Simulation summary

monoclinic Mo2OCl8 (#12)
functional: r²SCAN+U+rVV10
Mo–O nearest-neighbor distance: 1.84 Å
Mo–Cl nearest-neighbor distance: 2.25 Å

monoclinic CoNi2 (#8)
functional: r²SCAN
Co–Co nearest-neighbor distance: 2.45 Å
Co–Ni nearest-neighbor distance: 2.45 Å
Ni–Ni nearest-neighbor distance: 2.45 Å

tetragonal CaMnO3 (#139)
functional: r²SCAN+U
Mn–O nearest-neighbor distance: 1.88 Å
Ca–O nearest-neighbor distance: 2.28 Å

monoclinic SrV2(PO4)2·2H2O (#12)
functional: r²SCAN+U
H–O nearest-neighbor distance: 0.97 Å
P–O nearest-neighbor distance: 1.52 Å
V–O nearest-neighbor distance: 2.12 Å
Sr–O nearest-neighbor distance: 2.61 Å

triclinic Cs2Cr2O7 (#2)
functional: r²SCAN
Cr–O nearest-neighbor distance: 1.60 Å
Cs–O nearest-neighbor distance: 3.01 Å

monoclinic CaLa6Co3 (#11)
functional: r²SCAN
La–Co nearest-neighbor distance: 2.55 Å
Ca–La nearest-neighbor distance: 3.80 Å

Y5Sc (P-62m)
functional: r²SCAN
Y–Y nearest-neighbor distance: 3.48 Å
Y–Sc nearest-neighbor distance: 3.52 Å

tetragonal Fr3Mn2Br7 (#139)
functional: r²SCAN+U+rVV10
Mn–Br nearest-neighbor distance: 2.66 Å
Fr–Br nearest-neighbor distance: 3.68 Å